First-principles data

Sn2SiGeO8 in Immm, -2.25% biaxial strain in the (001) plane, other dimensions held by PBEsol → nearest-neighbor distance averaged over all atoms 1.827 angstrom, shortest O–neighbor distance in the first coordination shell 1.760 angstrom, distance from oxygen to the furthest atom in its first coordination sphere 2.075 angstrom
WTe2, atomically thin sheet, biaxial strain ε_∥ = +1% by PBEsol → nearest-neighbor distance averaged over all atoms 2.719 angstrom, vertical distance between the top and bottom atoms 3.599 angstrom, shortest Te–neighbor distance in the first coordination shell 2.719 angstrom, distance from tellurium to the furthest atom in its first coordination sphere 2.719 angstrom
Ag6ZnIn in P4/mmm, -2.4% uniaxial strain along [100], other dimensions held by PBE → nearest-neighbor distance averaged over all atoms 2.862 angstrom, shortest In–neighbor distance in the first coordination shell 2.916 angstrom, distance from indium to the furthest atom in its first coordination sphere 2.994 angstrom
HfZrTi2N4 in Cmmm, +4.5% biaxial strain in the (001) plane, other dimensions held by r2SCAN → nearest-neighbor distance averaged over all atoms 2.254 angstrom, shortest Zr–neighbor distance in the first coordination shell 2.298 angstrom, distance from zirconium to the furthest atom in its first coordination sphere 2.336 angstrom
CsSnCl3 in Pm-3m, with the lattice vectors of CsGeCl3 by PBEsol → nearest-neighbor distance averaged over all atoms 2.817 angstrom, mean Sn-site bond distance (CN = 6) 2.601 angstrom
PbFCl in P4/nmm, with the lattice vectors of BaFCl by r2SCAN → nearest-neighbor distance averaged over all atoms 2.832 angstrom, mean Pb-site bond distance (CN = 4) 2.606 angstrom
Ba2ZrTiO6 in Amm2, biaxially strained by +3% in the (001) plane, cell otherwise fixed by PBEsol → nearest-neighbor distance averaged over all atoms 2.144 angstrom, shortest O–neighbor distance in the first coordination shell 1.834 angstrom, distance from oxygen to the furthest atom in its first coordination sphere 2.173 angstrom
Cu2MgSnS4 in I-4, biaxially strained by +3% in the (001) plane, cell otherwise fixed by PBE → nearest-neighbor distance averaged over all atoms 2.408 angstrom, shortest Mg–neighbor distance in the first coordination shell 2.511 angstrom, distance from magnesium to the furthest atom in its first coordination sphere 2.511 angstrom